{"formula": "α-cristobalite SiO2(101) with 4.9 single silanols per nm²", "case": "reaction Si-O-H* + SiH3(NiPr2) → Si-O-SiH3* + HNiPr2 (next cycle's ligand exchange; following O-H* + SiCl4 → O-SiCl3* + HCl and then O-SiCl3* + H2O → O-SiCl2(OH)* + HCl and then O-SiCl2(OH)* + H2O → O-SiCl(OH)2* + HCl and then O-SiCl(OH)2* + H2O → O-Si(OH)3* + HCl; the grafted Si is bonded to one O of the surface), 1.63 nm² cell", "xc": "RPBE//r2SCAN+rVV10", "remark": "not checked against measurements; the by-product is still bonded", "ΔE_rxn from separated reactants to products still adsorbed on the surface [eV]": 0.28, "ΔE_des (gaseous product) [eV]": -0.95}
{"formula": "monoclinic ZrO2", "sg": "P21/c", "case": "Ge on Zr's site next to La on Zr's site, charge 0, spin 1/2, about C1 symmetry, nucleus: Ge with 6 O at 1.87 to 2.03 Å, part of the defect, 2.92 Å from the atom with the most spin", "xc": "HSE06", "remark": "a lower, rearranged state exists; the isotropic part lacks core polarization", "principal HFCC A(⁷³Ge), smallest in magnitude [MHz]": 4.84, "⁷³Ge hyperfine principal value A2 (ordered by magnitude) [MHz]": 4.99, "⁷³Ge A-tensor eigenvalue of largest magnitude [MHz]": 5.44}
{"formula": "unbroken Si-O bond near the SiO2-on-Si(001) interface", "case": "0.7 Å into the amorphous SiO2 from interface 1, total charge 0, reaction: among the atoms of Si-O + HF, a step that breaks F-H and forms Si-F and O-H", "xc": "HISS", "remark": "one path at one site in one model; not checked against measurements", "final-state energy on the reaction path, measured from the unreacted neutral site and isolated HF [eV]": 0.70}
{"formula": "CH3CH(ads) → CH2CH(ads) + H(ads) on the Ir(100) surface", "xc": "harmonic transition-state theory on optB88-vdW//rev-vdW-DF2", "remark": "the same calculation in rev-vdW-DF2 missed its lab check on barriers", "log10 k_fwd (s⁻¹) at 200 °C": 6.9, "log10 k_fwd (s⁻¹) at 300 °C": 7.9, "log10 k_fwd (s⁻¹) at 400 °C": 8.6, "log10 of the reverse rate constant in s⁻¹ at 300 °C, per site at unit coverages": 3.8}
{"formula": "gaseous SbO", "case": "name: antimony monoxide", "xc": "binary-encounter-Bethe (BEB) theory on Hartree-Fock orbitals with an ωB97M-V threshold", "remark": "not checked against measurements", "total ionization cross section at an incident electron energy of 10 eV [Å²]": 0.264, "total ionization cross section at an incident electron energy of 12 eV [Å²]": 0.577, "total ionization cross section at an incident electron energy of 15 eV [Å²]": 1.46}
{"formula": "substitutional Zn on an Hf site near the amorphous HfO2/amorphous InGa3Zn2O8 interface", "case": "1.3 Å from interface 2 in a-HfO2, coordinated by 6 O", "xc": "r2SCAN", "remark": "one site in one model; a metastable level in HSE06; the same calculation in HSE06 missed its lab check", "Fermi level above the amorphous InGa3Zn2O8 VBM at which charge states 0 and -1 have equal formation energy [eV]": 0.43}
{"formula": "reaction 4 HfCpCl3(g) + 4 SiH2I2(g) → HfSi2(s) + 3 HfCl4(g) + 2 SiI4(g) + 10 C2H2(g) + 4 H2(g)", "xc": "rev-vdW-DF2", "remark": "this method missed its lab check, putting depositions too far uphill", "E_elec(products) − E_elec(reactants) [eV]": 24.52, "ΔrG at 200 °C, pi = 1 bar for every gas [eV]": 15.70, "ΔrG at 300 °C, pi = 1 bar for every gas [eV]": 14.09, "ΔrG at 400 °C, pi = 1 bar for every gas [eV]": 12.47}
{"formula": "SiO2 on the polar planes of GaN", "case": "Ga atom (bonded to 3 N at 1.93 to 1.99 Å and 1 O at 1.96 Å; bonded to the added O; 0.8 Å into the GaN from the interface at the Ga face (0001) of GaN) at a Ga dangling bond (backed by three N) with added O (charge -1; 0.2 Å into the GaN from the interface at the Ga face (0001) of GaN) in a stack", "xc": "HSE06", "remark": "one small model of the interface", "ground-state intrinsic atomic orbital (IAO) charge on the gallium atom [e]": 0.96}
{"formula": "GaN (gallium nitride)", "case": "Ca_Ga–Fe_Ga pair, charge 0, spin 2, about Cs symmetry, nucleus: Ga with 4 N at 1.92 to 1.96 Å, 3.25 Å from the atom with the most spin, mean of 2 alike", "xc": "r2SCAN on HSE06 geometries", "integrated spin magnetization in the atom's Voronoi volume [electrons]": 0.019}
{"formula": "an As vacancy near the interface of Al2O3 on Ga-terminated GaAs(001)", "case": "1.7 Å into the GaAs from interface 1, the upper cation-terminated (001) face of GaAs against Al2O3", "xc": "HSE06", "remark": "one site in one model; the defect moves or rebonds away from this site; includes a wider rearrangement of the stack; this method missed its lab check", "-1/-3 trap level above the GaAs valence band edge [eV]": 1.05}
{"formula": "InAs (F-43m) with Ca on 6.25% of the In sites (1.1×10²¹ cm⁻³)", "case": "periodic array of neutral dopants, at the undoped r2SCAN+rVV10 lattice, no spin-orbit coupling", "xc": "r2SCAN", "remark": "the same calculation in HSE06 missed its lab check", "calculated Eg(charged) − Eg(neutral) for the undoped host with as many holes in jellium [eV]": 0.021, "optical gap widening in a charged cell of the undoped host with as many holes and a uniform negative background [eV]": 0.573, "hole effective mass from the plasma frequency (undoped host in jellium, same p) [m₀]": 0.504, "bare plasma energy of the undoped host with the same number of holes in jellium [eV]": 1.74}
{"formula": "amorphous Si3N4 with 4.3 F and 4.3 NH per nm²", "case": "etch step H(g) → H (on the site's neighbour N), with none of the surface's bonds parted (the first reaction of H• near the Si-N back bond (to *NH) of (*N)2(*NH)SiF), near the site: one N that starts bonded to H at 1.01, Si at 1.69 and Si at 1.71 Å, 1.16 nm² cell", "xc": "HSE06-D3(BJ)//r2SCAN+rVV10 with a CCSD(T) cluster correction", "remark": "this method missed its lab check on barriers; another bond may react more easily; its edge-sharing tetrahedra may be unusually reactive; one patch of a glass that a learned potential made; one site of one small amorphous model; semilocal DFT tends to lower or remove radicals' barriers; the surface is metastable, as it has a lower form", "activation energy from the adsorbed state [eV]": 1.00, "transition-state energy relative to the separated reactants [eV]": 0.99, "overall activation barrier ΔE‡ (largest uphill difference between any state and a subsequent one) [eV]": 1.00}
{"formula": "bare Ta(110)", "case": "O atom (in C3H7O; bonded to C, and to 3 Ta of the surface) of reacted iPrOH (split into C3H7O (on Ta) and H (on Ta)), coverage 0.81 per nm²", "xc": "r2SCAN ΔSCF on r2SCAN+rVV10 geometries", "remark": "other products may be lower", "binding energy of the O 1s photoemission line (zero at the Fermi level, calibrated using one measured line) [eV]": 532.16}
{"formula": "Si0.5Ge0.5(100) with OH bonded to each dimer's Si and H bonded to its Ge, alternating from side to side along the dimer row", "case": "band of the symmetric Mo-O stretch of O bonded to Mo (one mode per cell) at the reacting site after the step O-H* + MoO2Cl2 → O-MoO2Cl* + HCl, cell covering 1.2 square nanometres", "xc": "PBEsol", "remark": "one random arrangement of the alloy; the product may have lower forms", "harm. freq. [cm^-1]": 970}
{"formula": "the reaction Cu(dmap)2* → Cu(dmap)* + dmap* on Al-terminated θ-CuAl2(001)", "case": "dmap: 1-dimethylamino-2-propoxide", "xc": "optB88-vdW//rev-vdW-DF2", "remark": "this method puts whole depositions too far uphill; a bond is so stretched that an adsorbate may be little more than its pieces", "surface reaction energy ΔE, each adsorbate in its own cell [eV]": -0.94}
{"formula": "amorphous ternary oxide containing indium and zinc in a mole ratio of 5 to 1", "case": "In atom (bonded to 5 O; to 6 O without the defect; 2.47 Å from the defect) at an O vacancy with one H 2.8 Å away (charge -1; as H on metal; the missing O was bonded to 2 In and 1 Zn; the metals nearest to the vacant site are In at 1.8 Å, Zn at 1.9 Å, In at 2.5 Å, Zn at 2.7 Å and In at 3.6 Å)", "xc": "LAK on r2SCAN geometries", "remark": "such values missed their lab check, which had only other elements; a learned potential made the glass; it may ionize in a larger cell; metals trap two of the electrons, and in HSE06 such forms are almost never as stable as charge +1", "¹¹⁵In quadrupolar coupling constant C_Q [MHz]": -280}
{"formula": "polar orthorhombic (Pca21) HfO2 with Ba on 6.25% of the cation sites and compensating vacancies on 3.12% of the O sites", "case": "biaxially strained (0%) (001) film, single Hf30Ba2O62 SQS, coherent polarization reversal, O-crossing path through Pbcm (cation planes traversed)", "xc": "LDA", "remark": "not checked against measurements", "energy barrier for polarization reversal [meV per formula unit]": 139.4, "end-point energy difference of the switching path (final minus initial) at fixed dopant arrangement [meV per formula unit]": 0.0, "switched charge density along c divided by two (Ps) [μC/cm2]": 61.0}
{"formula": "an SnS-type monolayer of SiGeSeTe (Si and Se above, Ge and Te below)", "case": "uniform polarization reversal at fixed lattice", "xc": "PBEsol", "remark": "not checked against measurements; the gap closes away from the polar form, so it's sensitive to the k-mesh", "switching energy barrier [meV per 4-atom cell]": 78.62}
{"formula": "AlN (aluminum nitride)", "case": "point defect Al_N, total spin moment of 1 μB in the -1 charge state and 0 μB in the -2 charge state", "xc": "HISS + one-dimensional multiphonon theory with HSE06 coupling", "remark": "other routes probably dominate; depends on where the coupling is taken; such values missed their lab check badly, and real capture can be far faster", "direct multiphonon-emission cross section for conduction-band electron capture at room temperature, q = -1 [cm²]": 7.5e-22}
{"formula": "one Ni adatom on strained W(110) (εxx = εyy = +3%)", "xc": "RPBE", "remark": "not checked against measurements", "lowest hopping diffusion barrier [eV]": 0.426}
{"formula": "InP (indium phosphide)", "sg": "F-43m, no. 216", "case": "C substituting for P at the In core of a 30° Shockley partial, Burgers vector 1/6⟨112⟩, line along ⟨110⟩, glide plane (111), core structure: glide set, with its core atoms paired along the line, one defect per 16.7 Å of line", "xc": "r2SCAN", "nearest-neighbor distance of C at the dislocation core, charge state +1 [Å]": 2.15, "q_Löwdin(C) at the dislocation core, defect charge q = +1 [e]": -0.85, "separation between the most favourable binding site and the centre of the dislocation core in charge state +1 [Å]": 3.3, "excess Voronoi volume, in the undecorated dislocation core, of the lowest-energy site for defect charge +1 [%]": 0.0}
{"formula": "wurtzite GaN co-doped with Be (25% of cation sites) and Sn (25% of cation sites)", "case": "0 GPa, one Ga24Be12Sn12N48 quasirandom supercell, spatially uniform +P to −P switching through P6_3/mmc", "xc": "r2SCAN+rVV10", "anion switching displacement relative to the cations (mean) [Å]": 1.254, "path-averaged Z* per anion [e]": -2.96}
{"formula": "gaseous MoO(SiClF2)Cl2", "xc": "ωB97X-D3(BJ)", "magnitude of the dipole moment [D]": 2.00}
{"formula": "B at the Σ7 (111) twist grain boundary in fcc Cu", "case": "interstitial, 2.58 solute atoms per nm²", "xc": "r2SCAN", "remark": "the solute changed the boundary's structure", "d_min(B-Cu) [Å]": 1.97, "Bader charge on the boron solute [e]": -0.22, "extra boundary-normal displacement of the grains compared with the clean boundary (positive = expansion) [Å]": 0.12}
{"formula": "β-Ga2O3", "sg": "C2/m", "case": "Mg on Ga's site next to Mg on Ga's site, charge +1, spin 3/2, on the Ga site with 6 O at a mean 2.00 Å and the Ga site with 6 O at a mean 2.00 Å, about C1 symmetry, nucleus: O with 3 Ga at 1.89 to 2.01 Å, 4.05 Å from the atom with the most spin", "xc": "DD-PBE0 on HSE06 geometries", "a_iso(¹⁷O) [MHz]": -19.9, "axial component of the ¹⁷O hyperfine tensor, (A∥ − A_iso)/2 [MHz]": -16.2, "¹⁷O quadrupolar coupling constant CQ [MHz]": -0.72, "integrated spin magnetization in the atom's Voronoi volume [electrons]": 0.291}
{"formula": "monoclinic hafnium oxide", "case": "Al_Hf–Cu_i pair, charge +1, spin 1/2, about C1 symmetry, nucleus: Al with 5 O at 1.79 to 2.13 Å and 1 Cu at 2.49 Å, part of the defect, 2.49 Å from the atom with the most spin", "xc": "HSE06", "²⁷Al quadrupolar coupling constant [MHz]": 6.58, "asymmetry parameter η": 0.76, "integrated spin magnetization in the atom's Voronoi volume [electrons]": -0.004, "PAW-sphere s spin population of the atom [electrons]": -0.001, "integrated p spin density inside the atomic PAW sphere [electrons]": -0.001, "d contribution to the site's PAW-sphere spin magnetisation [electrons]": -0.001}
{"formula": "GaAs (gallium arsenide)", "sg": "F-43m, no. 216", "case": "ordered alloy with phosphorus at a site fraction x = 1/8 on the arsenic sublattice, charge-neutral Ga8As7P cell with F-43m symmetry, sheared on the (111) plane in the [11-2] direction, remaining stresses relaxed to zero", "xc": "HSE06 on r2SCAN geometries", "remark": "not checked against measurements; a rough estimate, from a coarse k-mesh; earlier instabilities weren't tested", "ideal shear strength (estimated at the r2SCAN peak strain) [GPa]": 6.43}
{"formula": "In-Ga-Zn oxide (amorphous, 5:1:3 metal atomic ratio)", "case": "O atom (bonded to 1 In, 1 Ga and 2 Zn; 2.59 Å from the defect) at an O vacancy with one H 3.8 Å away (charge -1; as H on metal; the missing O was bonded to 1 Ga and 2 Zn; the metals nearest to the vacant site are In at 1.6 Å, In at 1.8 Å, Zn at 1.9 Å, Zn at 3.5 Å and In at 3.6 Å)", "xc": "HSE06 on r2SCAN geometries", "remark": "such values missed their lab check; a learned potential made the glass; it may ionize in a larger cell; metals trap two of the electrons, and in HSE06 such forms are almost never as stable as charge +1", "¹⁷O NMR quadrupolar coupling parameter C_Q [MHz]": -2.00}
{"formula": "the gas-phase silylation BBr3 + SiH2Cl2 → BBr2SiHCl2 + HBr", "xc": "transition-state theory with Eckart tunneling on ωB97M-V//ωB97X-D3(BJ)", "remark": "not checked against measurements", "log10 of the fraction of collisions leading to reaction at 100 °C (high-pressure limit)": -26.8, "log10 of the fraction of collisions leading to reaction at 200 °C (high-pressure limit)": -22.3, "log10 of the fraction of collisions leading to reaction at 300 °C (high-pressure limit)": -19.3, "log10 of the fraction of collisions leading to reaction at 400 °C (high-pressure limit)": -17.2}
{"formula": "reaction ZrCp2Cl* → ZrCpCl* + (Cp)* on Al-terminated D023-ZrAl3(110)", "xc": "harmonic transition-state theory on optB88-vdW//rev-vdW-DF2", "remark": "the same calculation in rev-vdW-DF2 missed its lab check on barriers; the barrier may be far too high, as the path may not begin at the reactant's lowest pose", "log10 k_fwd (s⁻¹) at 200 °C": 4.6, "log10 k_fwd (s⁻¹) at 300 °C": 6.1, "log10 k_fwd (s⁻¹) at 400 °C": 7.2, "log10 of the reverse rate constant in s⁻¹ at 300 °C, per site at unit coverages": 3.9}
{"formula": "sinoite (disilicon dinitride oxide)", "case": "Al_Si–F_O pair, charge -1, spin 1/2, about C1 symmetry, nucleus: Al with 3 N at 1.83 to 1.87 Å and 1 F at 1.84 Å, part of the defect, 2.86 Å from the atom with the most spin", "xc": "PBEsol on HSE06 geometries", "remark": "this charge is never the stable one; the isotropic part lacks core polarization", "isotropic hyperfine parameter a for ²⁷Al [MHz]": 72.2, "axial part b of the aluminum-27 hyperfine interaction (A∥ = A_iso + 2b) [MHz]": 8.24}
{"formula": "bilayer of WSiGeN4 (N-Ge-N-W-N-Si-N from the bottom) on MoSi2N4 in AbBcBbA BcCaCcB stacking", "case": "site letters run upward, cations lowercase and anions uppercase, layers constrained to equal in-plane lattice constants", "xc": "HSE06-D3(BJ) on r2SCAN+rVV10 geometries", "remark": "not checked against measurements", "dipole potential step (upper vacuum relative to lower vacuum) [mV]": 696.0}